Computed values

Compound & Case & Theory & Remark & Result \\
\hline
non-crystalline GeO$_2$ & reaction Ge-O + CH3OH → Ge-OCH3 + H-O of one molecule with one Ge-O bond, at one 1.76 Å bond picked as typical, with the attacked Ge bonded to 4 O, and the leaving O to 2 Ge at an angle of 116° to the bond, in the product & r2SCAN+rVV10 & a learned potential made the glass & Bader charge on the attacked Ge atom 2.48 e; partial charge (Bader) on the leaving O -1.22 e; Bader charge on the O atom of the molecule -1.18 e; Bader charge on the transferred H atom 0.64 e \\
amorphous GeS2 & reaction Ge-S + NH3 → Ge-NH2 + H-S of one molecule with one Ge-S bond, at one 2.21 Å bond picked as typical, with the attacked Ge bonded to 4 S, and the leaving S to 2 Ge at an angle of 99° to the bond, with the molecule beside it, before it reacts & r2SCAN+rVV10 & a learned potential made the glass & Bader charge on the attacked Ge atom 1.48 e; partial charge (Bader) on the leaving S -0.71 e; Bader charge on the N atom of the molecule -1.25 e; Bader charge on the transferred H atom 0.46 e \\
non-crystalline GeSe & reaction Ge-Se + H2 → Ge-H + H-Se of one molecule with one Ge-Se bond, at one 2.52 Å bond picked as typical, with the attacked Ge bonded to 3 Se, and the leaving Se to 2 Ge at an angle of 109° to the bond, before the molecule comes & r2SCAN+rVV10 & a learned potential made the glass & Bader charge on the attacked Ge atom 0.70 e; partial charge (Bader) on the leaving Se -0.66 e \\
non-crystalline GeSe$_2$ & reaction Ge-Se + HCl → Ge-Cl + H-Se of one molecule with one Ge-Se bond, at one 2.38 Å bond picked as typical, with the attacked Ge bonded to 4 Se, and the leaving Se to 2 Ge at an angle of 80° to the bond, in the product & r2SCAN+rVV10 & a learned potential made the glass & Bader charge on the attacked Ge atom 1.20 e; partial charge (Bader) on the leaving Se -0.15 e; Bader charge on the Cl atom of the molecule -0.54 e; Bader charge on the transferred H atom -0.03 e \\